DFT-LDA gives Mg₂CdSc₆Ga₃ (Cmmm) a DOS within ~0.4 eV of E_F of 0.764 states/eV per atom. r2SCAN-L gives LuNi₂Ge₂ (Fmmm) a DOS within ~0.4 eV of E_F of 0.642 states/eV per atom. DFT (PBEsol) predicts that Ca₂Hf₃ZrIr₄ (C222) has a DOS within ~0.4 eV of E_F of 0.613 states/eV per atom, an isotropic shear modulus μ (Hill approximation) of 34.36 GPa, an E_VRH of 94.78 GPa, a maximum zone-centre vibrational frequency of the computational cell of 237.1 cm-1, a ΔH_mix relative to CaHf₂Ir₂ (I4/mmm) and CaZr₂Ir₂ (I4/mmm) of 0.491 meV per atom and a ν_H of 0.379. HSE03 predicts that Y₄Ti₄Sn₃Ge (I4mm) has a DOS within ~0.4 eV of E_F of 0.499 states/eV per atom, a near-E_F spin polarization of -11.66 % and a maximum spin magnetic moment on a single atom of 0.915 μ_B. optB88-vdW predicts that LaMo₅ (P4/mmm) has a DOS within ~0.4 eV of E_F of 1.087 states/eV per atom. rVV10+SOC predicts that CuAgBr₂Cl₂ (C2) (remark: not the ground state) has a DOS within ~0.4 eV of E_F of 0.570 states/eV per atom, a maximum spin magnetic moment on a single atom of 0.448 μ_B and a maximum absolute site-resolved orbital moment m_orb of 0.022 μ_B. HSE06 hybrid DFT predicts that Ti3Sb (Pm-3n) has a DOS within ~0.4 eV of E_F of 1.159 states/eV per atom and a maximum zone-centre vibrational frequency of the computational cell of 342.4 cm-1. HSE12s predicts that AuPt₂ (C2/m) has a DOS within ~0.4 eV of E_F of 0.779 states/eV per atom. vdW-DF-C09 predicts that VZnSe2 (P-4m2) has a DOS within ~0.4 eV of E_F of 0.639 states/eV per atom and a maximum spin magnetic moment on a single atom of 2.607 μ_B. HSE06 hybrid DFT predicts that InGa₅N₄As₂ (P1) has a DOS within ~0.4 eV of E_F of 0.030 states/eV per atom. DFT (PBEsol) predicts that Ti₂TaNbCu₈ (C2/m) has a DOS within ~0.4 eV of E_F of 0.442 states/eV per atom. r2SCAN meta-GGA gives In₂GaNSb₂ (P4̄m2) a DOS within ~0.4 eV of E_F of 0.221 states/eV per atom. optPBE-vdW gives LaPt₂ZnAg (F222) a DOS within ~0.4 eV of E_F of 0.429 states/eV per atom, a maximum zone-centre vibrational frequency of the computational cell of 172.8 cm-1 and a ΔH_mix relative to LaPt₂Zn₂ (I4/mmm) and LaPt₂Ag₂ (I4/mmm) of 21.78 meV per atom. WC predicts that ZrCu₃NiGa (R3m) has a DOS within ~0.4 eV of E_F of 0.374 states/eV per atom. DFT (PBEsol) gives Sc₂GaS (C2/m) a DOS within ~0.4 eV of E_F of 0.423 states/eV per atom and a maximum zone-centre vibrational frequency of the computational cell of 352.4 cm-1. r2SCAN+D3(BJ) predicts that TiTe₃ (P2₁/m) has a DOS within ~0.4 eV of E_F of 0.335 states/eV per atom and a maximum zone-centre vibrational frequency of the computational cell of 259.3 cm-1.